{"compound": "trigonal Bi₂CuY₆", "space_group": "P31m", "system": "neutral Biᵢ defect, 27 atoms/cell", "method": "GGA-PBEsol", "remark": "doubtful: two programs disagree under PBEsol", "N(E) within ~0.4 eV of EF [states/eV per atom]": 1.115, "total magnetic moment per cell [μ_B]": 0.002, "largest single-site spin moment (m_max) [μ_B]": 0.000}
{"compound": "SrGaBi", "space_group": "Pnma", "method": "GGA-PBEsol", "N(E) within ~0.4 eV of EF [states/eV per atom]": 0.193}
{"compound": "orthorhombic Ga₃AuCa₄", "space_group": "Pmm2", "system": "neutral V_{Ca} defect (next to 2 Au and 5 Ga), 32 atoms/cell", "method": "r2SCAN+rVV10+SOC", "N(E) within ~0.4 eV of EF [states/eV per atom]": 0.613}
{"compound": "Ba3RuN3", "space_group": "P63/m", "system": "neutral N interstitial, 28-atom cell", "method": "r2SCAN+SOC", "N(E) within ~0.4 eV of EF [states/eV per atom]": 0.629}
{"compound": "tetragonal Al₃TiN₄", "space_group": "I4/mmm", "system": "Pb_{Ti} defect, doped with 20% lead", "method": "HSE", "N(E) within ~0.4 eV of EF [states/eV per atom]": 0.145}
{"compound": "hexagonal Al₃NiFe₂U₃", "space_group": "P-62m", "system": "Cd_{Al} defect, 1/9 substitution", "method": "GGA-PBEsol", "remark": "doubtful", "N(E) within ~0.4 eV of EF [states/eV per atom]": 1.642, "spin polarisation of the electronic states near the Fermi level [%]": 41.20, "total magnetic moment per cell [μ_B]": 9.227, "largest single-site spin moment (m_max) [μ_B]": 1.280}
{"compound": "hexagonal ordered ScSe₀.₅S₀.₅", "space_group": "P6₃/mmc", "system": "Br_{Se} defect, 1/8 substitution", "method": "HSE03", "N(E) within ~0.4 eV of EF [states/eV per atom]": 0.356}
{"compound": "trigonal SnPdLu", "space_group": "P31m", "system": "Y_{Lu} defect, 1/9 substitution", "method": "r²SCAN", "N(E) within ~0.4 eV of EF [states/eV per atom]": 0.383}
{"compound": "rhombohedral In₃Te₄", "space_group": "R-3m", "system": "Au_{In} defect (site 2 of 2), 1/12 substitution", "method": "rev-vdW-DF2", "remark": "doubtful", "N(E) within ~0.4 eV of EF [states/eV per atom]": 0.343}
{"compound": "Sc8RuCu2", "space_group": "P-1", "method": "HSE", "N(E) within ~0.4 eV of EF [states/eV per atom]": 0.438}
{"compound": "trigonal Pt₄SnSe₁₀", "space_group": "P-3m1", "method": "GFN1-xTB (tight binding)", "N(E) within ~0.4 eV of EF [states/eV per atom]": 0.270}
{"compound": "HfNb7Al2C6", "space_group": "P3m1", "system": "Hg substituting for Al (next to 6 Al and 6 Nb), 12.5% Hg", "method": "WC", "N(E) within ~0.4 eV of EF [states/eV per atom]": 0.234}